DFT results

Crystal & Symmetry & Case & Theory & Remark & Result \\
\hline
WMo2 & P-3m1 & (0001) surface, 10.9 Å film & EAM (force field) & - & specific surface energy 2.89 J/m^2 \\
TiWS4 & Cm & - & rev-vdW-DF2 & - & density of states N(E) averaged over approximately EF ± 0.4 eV 0.299 states/eV per atom \\
α-CsHF2 & I4/mcm & O substituting for F, 1 in 16 & DFT (PBEsol) & - & total spin moment per cell 1 μB \\
InScTe3 & #8 & atomically thin sheet, 1 layer & SevenNet-l3i5+D3(BJ) (machine-learned potential) & - & cleavage energy 0.44 J/m^2 \\
Na2Au & I4/mcm & (101) surface, 6.5 Å film & vdW-DF-cx & doubtful: it includes the strain energy of another functional's geometry & specific surface energy 0.53 J/m^2 \\
ordered NbW0.5Mo0.5S4 & #25 & In on the Nb site (In(Nb)) (site 2 of 2), 1 in 4 & rev-vdW-DF2 & doubtful: the cells may differ in a second way, such as a distortion that only some of them made, so their differences needn't come from the stated change & density of states N(E) averaged over approximately EF ± 0.4 eV 0.292 states/eV per atom \\
Zn3Ti2Ge3 & #12 & - & DFT (PBEsol) & - & a-axis lattice constant 9.404 Å; b-axis lattice constant 3.703 Å; c 7.449 Å \\
CaCd2P2 & P-3m1 & (11-20) surface, 8.5 Å film & DFT (PBE) & - & ionisation energy 4.31 eV \\
ZrNF & F-43m & (110) surface, 7.3 Å film & SevenNet-0+D3(BJ) (machine-learned potential) & - & specific surface energy 0.82 J/m^2 \\
Pd & Fm-3m & (111) surface, 6.8 Å film & DFT (PBEsol) & - & density of states N(E) averaged over approximately EF ± 0.2 eV 2.558 states/eV per atom \\
cesium iodide (CsI) & - & (001) thin film, about 12 Å thick & rSCAN & - & EA 1.29 eV \\
ordered Al0.5Ga0.5P & #8 & - & r2SCAN+D3(BJ) & - & harmonic average of the effective mass of holes over crystal directions 0.293 m_0 \\